Simulation summary

| compound | space group | system | functional | remark | result |
|---|---|---|---|---|---|
| TaTiMg | P4/nmm, no. 129 | - | DFT (r2SCAN) | - | density of states within about 0.2 eV of the Fermi energy 0.821 states/eV per atom |
| MgTaPt2 | - | (110) film, about 12 Å thick, with In for the outermost Mg | DFT (PBEsol) | doubtful | density of states within about 0.2 eV of the Fermi energy 0.489 states/eV per atom |
| GaRh3 | Pm-3m, no. 221 | - | r2SCAN+SOC | - | density of states within about 0.2 eV of the Fermi energy 1.021 states/eV per atom; mean Fermi velocity ⟨vF⟩ 2.998 10⁵ m/s |
| SnAs | - | (100) film, about 8 Å thick, with Ga for the outermost Sn | DFT (PBEsol) | doubtful | density of states within about 0.2 eV of the Fermi energy 0.387 states/eV per atom |
| Ta3WMo2 | - | (100) film, about 9 Å thick (on the ordered crystal's own axes), with Cr for the outermost Mo | DFT (r2SCAN) | doubtful | density of states within about 0.2 eV of the Fermi energy 0.872 states/eV per atom |
| CoAsS | Pmn21 | (010) surface, 4.5 Å film | vdW-DF2 | - | density of states within about 0.2 eV of the Fermi energy 0.583 states/eV per atom |
| La2PtPd | - | (11-20) film, about 8 Å thick ({110} on the underlying cubic axes), with Gd for the outermost La | DFT (r2SCAN) | doubtful | density of states within about 0.2 eV of the Fermi energy 0.618 states/eV per atom |
| PtVTiSe6 | Cm, no. 8 | - | r2SCAN+D3(BJ) | - | density of states within about 0.2 eV of the Fermi energy 0.225 states/eV per atom; spin polarization around the Fermi energy 55.53 %; largest local spin magnetic moment μ_spin 1.374 μ_B |
| In2Ti | Cmmm, no. 65 | (100) surface, film 8.5 angstroms in thickness | HSEsol+SOC | - | density of states within about 0.2 eV of the Fermi energy 0.461 states/eV per atom |
| InRh2Zr2 | P4/mbm, no. 127 | (100) surface, film 11.2 angstroms in thickness | hybrid DFT (HSE06) | - | density of states within about 0.2 eV of the Fermi energy 0.399 states/eV per atom |
| Ge2Te2S | Cmc21, no. 36 | (100) surface, film 7.7 angstroms in thickness | DFT (LDA) | - | density of states within about 0.2 eV of the Fermi energy 0.434 states/eV per atom |
| Sn2Ag5Pd | P3m1, no. 156 | (11-20) surface, film 4.6 angstroms in thickness | DFT (r2SCAN) | - | density of states within about 0.2 eV of the Fermi energy 0.338 states/eV per atom |
| BaRh2GeP | I4mm | - | DFT (PBEsol) | - | density of states within about 0.2 eV of the Fermi energy 0.415 states/eV per atom; Voigt–Reuss–Hill shear modulus 48.91 GPa; Hill Young's modulus EH 123.2 GPa; single-crystal elastic constant C11 178.9 GPa; single-crystal elastic constant C12 76.34 GPa; single-crystal elastic constant C13 52.86 GPa |
| Sn3Ni2RhSc3 | - | thin film exposing the (10-10) face, about 13 Å thick, orientation given in the ordered crystal's axes, with yttrium in place of the outermost scandium | DFT (PBEsol) | - | density of states within about 0.2 eV of the Fermi energy 0.645 states/eV per atom |
| SrCaAu2Ga2 | P-3m1 | - | DFT (r2SCAN) | - | density of states within about 0.2 eV of the Fermi energy 0.502 states/eV per atom |
| CuZnBi | F-43m | - | HISS | - | density of states within about 0.2 eV of the Fermi energy 0.252 states/eV per atom; mean Fermi velocity ⟨vF⟩ 11.88 10⁵ m/s |
| Sn3InAg | C2/m, no. 12 | (001) surface, film 5.8 angstroms in thickness | v2-sregTM | doubtful | density of states within about 0.2 eV of the Fermi energy 0.407 states/eV per atom |
| GaIn2AgSc4 | R-3m, no. 166 | (10-10) surface, film 5.6 angstroms in thickness | DFT (r2SCAN) | - | density of states within about 0.2 eV of the Fermi energy 1.069 states/eV per atom |
| Y2PTe | P63/mmc, no. 194 | (11-20) surface, film 4.1 angstroms in thickness | r2SCAN+SOC | - | density of states within about 0.2 eV of the Fermi energy 0.516 states/eV per atom |
| PtCoW2 | I4/mmm, no. 139 | (100) surface, film 7.5 angstroms in thickness | r2SCAN+rVV10 | - | density of states within about 0.2 eV of the Fermi energy 0.812 states/eV per atom |
| MnMoV2 | Fm-3m, no. 225 | (110) surface, film 8.3 angstroms in thickness | DFT (r2SCAN) | - | density of states within about 0.2 eV of the Fermi energy 0.852 states/eV per atom |
| Pt2La5 | C2/c, no. 15 | (001) surface, film 3.6 angstroms in thickness | DFT (PBEsol) | - | density of states within about 0.2 eV of the Fermi energy 1.684 states/eV per atom |
| La3Si2C2 | I4/mmm | (100) surface, 5.7 Å film | vdW-DF3-opt1 | - | density of states within about 0.2 eV of the Fermi energy 0.813 states/eV per atom |
| Ba2Ag | I4/mmm | (100) surface, 12.2 Å film | DFT (r2SCAN) | - | density of states within about 0.2 eV of the Fermi energy 0.929 states/eV per atom |